Calculated properties

crystal & system & functional & remark & A_iso(⁸⁹Y) [MHz] & axial component b of the ⁸⁹Y hyperfine tensor (where A∥ = a + 2b) [MHz] \\
\hline
cubic Y2O3 & substitutional Mn on the Y site, charge +1, spin 3/2, on the Y site with 6 O at a mean 2.28 Å, about S6 symmetry, nucleus: Y with 6 O at 2.24 to 2.37 Å, 3.44 Å from the atom with the most spin, mean of 6 alike & DD-PBE0 on HSE06 geometries & hardly checked against measurements for such a metal; the isotropic part lacks core polarization & -1.98 & -0.24 \\